Simulation summary

| Formula | System | Theory | Remark | Result |
|---|---|---|---|---|
| In-Ga-Zn oxide (amorphous, 2:1:1 metal atomic ratio) | Zn atom (bonded to 4 O at 1.90 to 2.08 Å), pristine, quenched model 3 | r2SCAN with semicore states | such values missed their lab check; a learned potential made the glass | quadrupole coupling C_Q of ⁶⁷Zn -25.9 MHz |
| Si(100)-(2×1), with one H on each dimer atom | etch step (*Si)2Si(OH)2 + HF(g) → (*Si)SiF(OH)2 + *SiH (HF breaking the Si-Si back bond; once the site has reacted with 1 H2O), 1.18 nm² cell | r2SCAN+rVV10 | this method missed its lab check on barriers | activation barrier (from the adsorbed state) 1.47 eV; transition-state energy (relative to the separated reactants) 1.01 eV; reverse barrier 2.33 eV |